[rev-vdW-DF2] β-Si3N4(0001) (NH2: 6.0 nm⁻², NH: 6.0 nm⁻²), band of the symmetric N-H stretch of weakly hydrogen-bonded NH2 bonded to Si (4 modes per cell) at the reacting site after the step N-H* + MoF6 → N-MoF5* + HF, simulation cell of 1.5 nm² (remark: the product may have lower forms): ⟨d⟩ of the stretching bonds = 1.022 Å
[GGA-PBEsol] (2×1) Si(001) with H termination everywhere else, band of the Ge-H stretch of GeH bonded to Ge and two Si (one mode per cell) at the reacting site after the step NH3(g) → NH2* + H* (at the two atoms of one dimer (bare Ge and bare Ge)), simulation cell of 2.4 nm² (remark: the product may have lower forms): ⟨d⟩ of the stretching bonds = 1.545 Å